When Cd2SnZnO4 in Pm (+2.4% biaxial strain in the (001) plane) is calculated with MACE-MPA-0+D3(BJ) (machine-learned potential), the V/N is 15.3 A^3/atom.
When PbRuO3 in Pm-3m is calculated with LDA (VWN), the magnetic moment is 0.22 Bohr magnetons per atom.
We ran PBE+D3 on AlCl3 (aluminium chloride) in C2/m (+0.75% biaxial strain in the (001) plane) and found that its strain energy E_s is 0.763 meV/atom and its average in-plane normal stress (+ tensile, − compressive) is 0.683 GPa.
When Cd4HgTe5 in Imm2 is calculated with DFT-PBE, the lattice parameter a is 4.695 Å, the unit-cell parameter b is 23.43 Å, the lattice parameter c is 6.616 Å, the mass per unit volume is 5.880 g/cm3 and the mean nearest-neighbour distance is 2.867 Å.
We ran vdW-DF-cx on MgCdSSe in P3m1 (+1.2% biaxial strain in the (10-10) plane) and found that its strain energy E_s is 1.592 meV/atom and its average in-plane normal stress (+ tensile, − compressive) is 0.800 GPa.
We ran DFT-PBEsol on Se (selenium) in P3121 and found that its K_0 is 29 GPa. Experiment gives Se (P3121) a bulk modulus of 7.9 GPa (298 K, isothermal, crystalline).
When Al3GaAs4 in P-43m is calculated with DFT (r2SCAN), the computed band-gap energy is 1.52 eV. In the lab, Ga0.25Al0.75As (alloy, F-43m) shows a band gap of 2.0 eV (300 K, indirect, Schottky barrier photoresponse).
We ran SevenNet-l3i5 (machine-learned potential) on KCoF3 (potassium cobalt fluoride) in P4/mmm (-2% uniaxial strain along [100]) and found that its strain energy E_s is 1.805 meV/atom and its axial stress under uniaxial loading (tensile positive) is -2.161 GPa.
When PbFe2HfO6 in R32 (on the lattice of BaFe2HfO6) is calculated with revTPSS, the density of states N(E) averaged over approximately E_F ± 0.2 eV is 0.555 states/eV per atom, the spin polarization near the Fermi level is -41.20 % and the maximum local spin moment is 2.955 μB.
We ran hybrid DFT (HSE06) on an isolated sheet of WS2 (tungsten disulfide) (+1.5% biaxial strain in its plane) and found that its computed band-gap energy is 2.21 eV.
We ran DFT (r2SCAN) on Hf2TiTaSi4 in Pmmm (at 12 GPa) and found that its V/N is 15.0 A^3/atom.
When FeCoNi in P3m1 is calculated with MEAM (force field), the Hill shear modulus is 76.30 GPa, the Young's modulus (Voigt–Reuss–Hill average) is 203.1 GPa, the C11 is 315.5 GPa, the C12 is 144.7 GPa, the C13 is 135.1 GPa and the C33 is 339.4 GPa. When FeCoNi (Fm-3m) is measured, the Young's modulus is 162 GPa (polycrystal). When FeCoNi (fcc, Fm-3m) is measured, the shear modulus is 62.1 GPa.